r²SCAN run on Ba₃Ag₄Bi₄ [Immm], neutral Ba-site vacancy (V_Ba) finished: change in net spin moment caused by a single vacancy = 0.00 μ_B
r²SCAN run on ScPtSi [Pnma], neutral Pt-site vacancy (V_Pt) finished: change in net spin moment caused by a single vacancy = 0.00 μ_B
HSE06+D3 run on ZrS₃ [P2₁/m], neutral S-site vacancy (V_S) finished: change in net spin moment caused by a single vacancy = 0.00 μ_B
r²SCAN run on spinel ZnIn₂O₄, neutral O-site vacancy (V_O) finished: change in net spin moment caused by a single vacancy = 0.00 μ_B
r²SCAN run on Zr₃N [R3̄c], neutral N-site vacancy (V_N) finished: change in net spin moment caused by a single vacancy = 0.00 μ_B
r²SCAN run on WRu₇ [P6̄m2], neutral Ru-site vacancy (V_Ru) finished: change in net spin moment caused by a single vacancy = 0.00 μ_B
r²SCAN run on Ti₂NbSi [Cmcm], neutral Ti-site vacancy (V_Ti) finished: change in net spin moment caused by a single vacancy = 0.00 μ_B
r²SCAN run on BaNiF₄ [Cmc2₁], neutral Ni-site vacancy (V_Ni) finished: change in net spin moment caused by a single vacancy = 2.68 μ_B
r²SCAN+U run on La₂MgTiO₆ [P2₁/c], neutral O-site vacancy (V_O) finished: change in net spin moment caused by a single vacancy = 0.00 μ_B
r²SCAN run on SrCuN [Pnma], neutral N-site vacancy (V_N) (remark: unsure) finished: change in net spin moment caused by a single vacancy = 0.00 μ_B
r²SCAN run on ErZrN2 [R-3m], neutral N vacancy (remark: 4f moments left out) finished: change in net spin moment caused by a single vacancy = 0.00 μ_B
r²SCAN+rVV10 run on Bi8Te3 [R-3m], neutral Bi vacancy finished: change in net spin moment caused by a single vacancy = 0.00 μ_B
r²SCAN run on Cu2In2SeS3 [C2], neutral Cu vacancy finished: change in net spin moment caused by a single vacancy = 0.00 μ_B
r²SCAN+rVV10 run on Sr₂PdZn [Amm2], neutral Sr-site vacancy (V_Sr) finished: change in net spin moment caused by a single vacancy = 0.00 μ_B
r²SCAN run on Sc7Pd2Te2 [Imm2], neutral Sc vacancy finished: change in net spin moment caused by a single vacancy = 0.00 μ_B
r²SCAN run on SrNi2Ge [P63/mmc], neutral Ni vacancy finished: change in net spin moment caused by a single vacancy = 0.00 μ_B
r²SCAN run on BaRu₂Ge₂ [Fddd], neutral Ru-site vacancy (V_Ru) finished: change in net spin moment caused by a single vacancy = 0.00 μ_B
r²SCAN+rVV10 run on BiSc₆Te₅ [C2/m], neutral Te-site vacancy (V_Te) finished: change in net spin moment caused by a single vacancy = 0.00 μ_B
r²SCAN run on CuCdGaS₃ [C222₁], neutral S-site vacancy (V_S) finished: change in net spin moment caused by a single vacancy = 0.00 μ_B
r²SCAN run on Heusler Pd₂ZrAl [Fm3̄m], neutral Pd-site vacancy (V_Pd) finished: change in net spin moment caused by a single vacancy = 0.00 μ_B
r²SCAN run on ZnIn₂SnO₆ [R3], neutral O-site vacancy (V_O) finished: change in net spin moment caused by a single vacancy = 0.00 μ_B
HSE06 run on Cu₂HgSiSe₃S [Cm], neutral S-site vacancy (V_S) finished: change in net spin moment caused by a single vacancy = 0.00 μ_B
r²SCAN+rVV10 run on Ag₂HgSiTeS₃ [Cm], neutral Ag-site vacancy (V_Ag) finished: change in net spin moment caused by a single vacancy = 0.00 μ_B
r²SCAN run on BeAl₂SiN₄ [I4̄2m], neutral N-site vacancy (V_N) finished: change in net spin moment caused by a single vacancy = 1 μ_B
r²SCAN run on Ca2MnIrO6 [P21/c], neutral O vacancy finished: change in net spin moment caused by a single vacancy = 0.00 μ_B
r²SCAN run on InWO₄ [P2/c], neutral O-site vacancy (V_O) finished: change in net spin moment caused by a single vacancy = 2.73 μ_B
r²SCAN run on Zr2AlN [P63/mmc], neutral N vacancy finished: change in net spin moment caused by a single vacancy = 0.00 μ_B
r²SCAN+rVV10 run on CuCd₂GaTe₄ [I4̄2m], neutral Cd-site vacancy (V_Cd) finished: change in net spin moment caused by a single vacancy = 0.00 μ_B
r²SCAN+rVV10 run on K₂Cu₂ZrTe₄ [Fmm2], neutral Te-site vacancy (V_Te) finished: change in net spin moment caused by a single vacancy = 0.00 μ_B
r²SCAN run on IrCuBe₂ [Fm3̄m], neutral Cu-site vacancy (V_Cu) finished: change in net spin moment caused by a single vacancy = 0.00 μ_B
r²SCAN run on Rb3GeS3 [C2/m], neutral S vacancy finished: change in net spin moment caused by a single vacancy = 0.00 μ_B
r²SCAN+U run on matsubaraite (Sr₄Ti₅Si₄O₂₂) [C2/m], neutral O-site vacancy (V_O) finished: change in net spin moment caused by a single vacancy = 0.00 μ_B